Simulation summary

SevenNet-l3i5 (machine-learned potential) gives Cs₂MgPbS₄ (I4̄2m) a formation enthalpy of -0.88 eV per atom. DFT (PBEsol) gives GeHf2SiSb2 (P-4m2) a formation enthalpy of -0.57 eV per atom. SevenNet-0+D3(BJ) (machine-learned potential) predicts that Ca₂In₄S₅O₃ (Cm) has a formation enthalpy of -1.41 eV per atom. SCAN gives potassium bismuth sulfide (P3̄m1) a formation enthalpy of -0.88 eV per atom. DFT (r2SCAN) gives WIrRh2 (Cmcm) a formation enthalpy of -0.32 eV per atom. DFT (PBEsol) gives ScRhNiHg (F4̄3m) a formation enthalpy of -0.43 eV per atom. DFT (r2SCAN) gives Ag2GeSiSe4 (Fmm2) a formation enthalpy of -0.26 eV per atom. MACE-MPA-0 (machine-learned potential) predicts that W3Fe5 (P4/mmm) has a formation enthalpy of 0.12 eV per atom.